Computed values

Within r²SCAN, the (110) surface plane of Mg3La4Y [P4/mmm, No. 123] (13.6 Å film) is found to have a WF of 3.01 eV.
The (010) surface plane of Zr2TiC2 [C2/m, No. 12] (9.3 Å film) was studied in GGA-PBEsol, where its WF equals 3.72 eV.
The (10-10) surface plane of Mg6Y2Zr [P6/mmm, No. 191] (7.7 Å film) was studied in HSE, where its WF equals 3.78 eV.
The (100) surface plane of In2BSb3 [I-4m2, No. 119] (8.5 Å film) was studied in GGA-PBEsol, where its WF equals 4.34 eV.
The (101) surface plane of Ta4NbMo5 [P4/mmm, No. 123] (9.4 Å film) was studied in HSEsol, where its WF equals 3.94 eV.
Within GGA-PBEsol, the (100) surface plane of Ga4NAs2Sb [I-42m, No. 121] (8.3 Å film) (remark: doubtful: the cells may differ in a second way, such as a distortion that only some of them made, so their differences needn't come from the stated change) is found to have a WF of 4.50 eV.
Within GGA-PBEsol, the (110) surface plane of Nb8Ge [Fmmm, No. 69] (8.3 Å film) is found to have a WF of 3.90 eV.
The (0001) surface plane of Mg4In3 [P63/m, No. 176] (10.6 Å film) was studied in GGA-PBEsol, where its WF equals 3.75 eV.